| compound | symmetry | theory | density [g/cm³] | energy above competing phases [meV/atom] | cohesive energy [eV/atom] | experiment |
|---|---|---|---|---|---|---|
| Ca2GeS4 | Pnma | r2SCAN+rVV10 | 2.66 | -21 | 4.58 | density = 2.58 g/cm³ (orthorhombic) |